Simulation summary

compound & space group & case & functional & cell volume per atom [Å^3/atom] \\
\hline
Sr$_{2}$GaGe & Amm2 & - & r2SCAN & 30 \\
Mg3Cd2HgS6 & P3m1 & - & r2SCAN & 24 \\
NbVAl & Imma & - & PBEsol & 15 \\
LaGaOSe$_{2}$ & Pbcm & - & r2SCAN & 20 \\
SiSn & P63mc & +1% biaxial strain in the (0001) plane & PET-OMAD-S (machine-learned potential) & 27 \\
KAgC2 & P4/mmm & - & SevenNet-l3i5 (machine-learned potential) & 25 \\
Ba2LaTaO6 & R-3 & -1.2% biaxial strain in the (10-10) plane & MACE-MPA-0 (machine-learned potential) & 16 \\
Pd$_{3}$Cu$_{5}$ & Cmmm & - & MEAM (force field) & 12 \\
CsKSe & P4/nmm & - & LDA & 36 \\
Cu2SiO3 & Cmc21 & - & HSE06+D3(BJ) & 13 \\
ordered Pt$_{2}$Si$_{0.5}$Ge$_{0.5}$ & Imma & - & vdW-DF3-opt2 & 16 \\
Ta$_{8}$AlGaGe$_{2}$ & P422 & - & r2SCAN & 17 \\
Cd$_{2}$AlNO$_{2}$ & Cmc2$_{1}$ & - & PBEsol+D3(BJ) & 14 \\
PtI$_{2}$Br$_{2}$ & P2/m & - & rVV10 & 30 \\
Ca$_{2}$PbSb$_{2}$ & Immm & - & r²SCAN+SOC & 30 \\
Si3Ge & C2/m & - & PBEsol & 21 \\